At the DD-RSH-CAM with spin-orbit coupling level, rhombohedral CuBa2O2Br (R-3m) shows a calculated DD-RSH-CAM Eg(min. direct) − Eg(fundamental) of 0.06 eV.

According to DD-RSH-CAM, diopside (calcium magnesium metasilicate) (C2/c) has a calculated DD-RSH-CAM Eg(min. direct) − Eg(fundamental) of 0.00 eV.

At the DD-RSH-CAM with spin-orbit coupling level, chalcopyrite SnBeP2 shows a calculated DD-RSH-CAM Eg(min. direct) − Eg(fundamental) of 0.06 eV.

According to DD-RSH-CAM with spin-orbit coupling, trigonal In2GeSe2 (P-3m1) has a calculated DD-RSH-CAM Eg(min. direct) − Eg(fundamental) of 0.00 eV.

At the DD-RSH-CAM level, monoclinic C4O2S4 (P21/c) shows a calculated DD-RSH-CAM Eg(min. direct) − Eg(fundamental) of 0.02 eV.

According to DD-RSH-CAM with spin-orbit coupling, triclinic bismuth tantalate has a calculated DD-RSH-CAM Eg(min. direct) − Eg(fundamental) of 0.02 eV.

According to DD-RSH-CAM with spin-orbit coupling, orthorhombic Ba2CdTe3 (barium cadmium telluride) (Pnma) has a calculated DD-RSH-CAM Eg(min. direct) − Eg(fundamental) of 0.00 eV.

At the DD-RSH-CAM with spin-orbit coupling level, rhombohedral HgCd2O3 (mercury cadmium oxide) (R-3m) shows a calculated DD-RSH-CAM Eg(min. direct) − Eg(fundamental) of 0.14 eV.

At the DD-RSH-CAM with spin-orbit coupling level, orthorhombic K2SiAs2 (Ibam) shows a calculated DD-RSH-CAM Eg(min. direct) − Eg(fundamental) of 0.38 eV.

According to DD-RSH-CAM with spin-orbit coupling, orthorhombic PbSrGeO4 (P212121) has a calculated DD-RSH-CAM Eg(min. direct) − Eg(fundamental) of 0.02 eV.

At the DD-RSH-CAM with spin-orbit coupling level, trigonal AgAuSc2O4 (silver gold scandium oxide) (P-3m1) shows a calculated DD-RSH-CAM Eg(min. direct) − Eg(fundamental) of 0.69 eV.

According to DD-RSH-CAM with spin-orbit coupling, monoclinic Mg2ZnS3 (magnesium zinc sulfide) (Cc) has a calculated DD-RSH-CAM Eg(min. direct) − Eg(fundamental) of 0.00 eV.

At the DD-RSH-CAM with spin-orbit coupling level, triclinic KSbSe2 (P-1) shows a calculated DD-RSH-CAM Eg(min. direct) − Eg(fundamental) of 0.04 eV.

At the DD-RSH-CAM with spin-orbit coupling level, BaZn2O3 (Cmc21) shows a calculated DD-RSH-CAM Eg(min. direct) − Eg(fundamental) of 0.00 eV.

According to DD-RSH-CAM with spin-orbit coupling, orthorhombic Cd2ZnSe3 (cadmium zinc selenide) (Imm2) has a calculated DD-RSH-CAM Eg(min. direct) − Eg(fundamental) of 0.00 eV.

At the DD-RSH-CAM with spin-orbit coupling level, cubic MgZn3Se4 (magnesium zinc selenide) (P-43m) shows a calculated DD-RSH-CAM Eg(min. direct) − Eg(fundamental) of 0.00 eV.

At the DD-RSH-CAM with spin-orbit coupling level, Ag4HgSi2S7 (Cc) shows a calculated DD-RSH-CAM Eg(min. direct) − Eg(fundamental) of 0.33 eV.

According to DD-RSH-CAM with spin-orbit coupling, BaGe4O9 (P321) has a calculated DD-RSH-CAM Eg(min. direct) − Eg(fundamental) of 0.00 eV.

According to DD-RSH-CAM with spin-orbit coupling, triclinic Ag4TeS5 (P-1) has a calculated DD-RSH-CAM Eg(min. direct) − Eg(fundamental) of 0.10 eV.

At the DD-RSH-CAM with spin-orbit coupling level, CuAu-ordered GaAlAs2 (P-4m2) shows a calculated DD-RSH-CAM Eg(min. direct) − Eg(fundamental) of 0.12 eV.

According to DD-RSH-CAM with spin-orbit coupling, chalcopyrite BeGeP2 has a calculated DD-RSH-CAM Eg(min. direct) − Eg(fundamental) of 0.24 eV.

According to DD-RSH-CAM with spin-orbit coupling, Sr2PbO4-type cadmium orthostannate has a calculated DD-RSH-CAM Eg(min. direct) − Eg(fundamental) of 0.06 eV.

According to DD-RSH-CAM, orthorhombic calcium chloride (Pbca) has a calculated DD-RSH-CAM Eg(min. direct) − Eg(fundamental) of 0.00 eV.

According to DD-RSH-CAM with spin-orbit coupling, Cd4BeTe5 (I-4) has a calculated DD-RSH-CAM Eg(min. direct) − Eg(fundamental) of 0.00 eV.

At the DD-RSH-CAM with spin-orbit coupling level, monoclinic Y2Si3O3N4 (P21) shows a calculated DD-RSH-CAM Eg(min. direct) − Eg(fundamental) of 0.53 eV.

At the DD-RSH-CAM with spin-orbit coupling level, ZnBe2S3 (Fdd2) shows a calculated DD-RSH-CAM Eg(min. direct) − Eg(fundamental) of 0.00 eV.

At the DD-RSH-CAM level, MgO (Pm-3m) shows a calculated DD-RSH-CAM Eg(min. direct) − Eg(fundamental) of 1.13 eV.

At the DD-RSH-CAM with spin-orbit coupling level, orthorhombic K2ZnSe2 (potassium zinc selenide) (Ibam) shows a calculated DD-RSH-CAM Eg(min. direct) − Eg(fundamental) of 0.00 eV.

According to DD-RSH-CAM with spin-orbit coupling, triclinic CaGe2O5 (P-1) has a calculated DD-RSH-CAM Eg(min. direct) − Eg(fundamental) of 0.04 eV.

At the DD-RSH-CAM with spin-orbit coupling level, Ga3AlN4 (Pm) shows a calculated DD-RSH-CAM Eg(min. direct) − Eg(fundamental) of 0.00 eV.

According to DD-RSH-CAM with spin-orbit coupling, trigonal Mg4CdS5 (magnesium cadmium sulfide) (P3m1) has a calculated DD-RSH-CAM Eg(min. direct) − Eg(fundamental) of 0.00 eV.

According to DD-RSH-CAM with spin-orbit coupling, wurtzite cadmium selenide has a calculated DD-RSH-CAM Eg(min. direct) − Eg(fundamental) of 0.00 eV.